Computed values

Compound & Symmetry & Functional & Shear modulus μ [GPa] & Modulus of elasticity [GPa] & ν & D$_{calc}$ [g/cc] & Bulk modulus (K) [GPa] & Universal anisotropy index A^U \\
\hline
Ca$_3$In$_2$Ga$_2$ & #12 & r2SCAN meta-GGA & 27.9 & 68.8 & 0.23 & 4.28 & 42.1 & 0.68 \\